Calculated properties

Mn3B4(011) slab [Immm], top layer half a plane of Mn, then Mn and B; DFT (r2SCAN); average surface stress (fxx + fyy)/2 (positive in tension): 0.1 N/m
SrZnBi2(103) slab [I4/mmm], top layer half a plane of Bi, then Sr; r2SCAN+rVV10; average surface stress (fxx + fyy)/2 (positive in tension): 0.4 N/m
Co20Al3B6(100) slab [Fm-3m], top layer half a plane of Al, then B; DFT (r2SCAN); average surface stress (fxx + fyy)/2 (positive in tension): 1.5 N/m
Lu2In(0001) slab [P63/mmc], top layer half a plane of Lu, then LuIn; DFT (r2SCAN); average surface stress (fxx + fyy)/2 (positive in tension): 0.8 N/m